compound; space group; case; method; E_strained − E_unstrained [meV atom⁻¹]; mean biaxial stress (tension positive) [GPa]
orthorhombic Ta2O5; Cmmm, no. 65; (010) biaxial strain, ε = +1.2%; PET-MAD-S 1.6 (machine-learned potential); 6.201; 5.793
tetragonal ScGaAl2N4; P-42m, no. 111; (001) biaxial strain, ε = +1.6%; PBEsol; 3.383; 2.902
orthorhombic SnSi3; Fmm2, no. 42; (010) in-plane biaxial strain of +1.5%, no out-of-plane cell relaxation; SevenNet-l3i5 (machine-learned potential); 4.786; 1.964
ZnSnF6; Pm; -3% biaxial strain in the (100) plane; r2SCAN+rVV10; 9.903; -3.947
tetragonal ScZr2C3; I4/mmm, no. 139; (110) biaxial strain, ε = +1.5%; CHGNet 0.3.0 (machine-learned potential); 5.414; 4.231
rhombohedral Mg2TiSnO6; R3, no. 146; (10-10) biaxial strain, ε = -2.4%; PET-MAD-S 1.6 (machine-learned potential); 11.76; -7.452
B1 LiCl; -; (110) biaxial strain, ε = +4.5%; PBEsol; 13.45; 2.935
hcp Re; P6_3/mmc, no. 194; (11-20) biaxial strain, ε = +2%; PET-OMat-S (machine-learned potential); 20.72; 11.17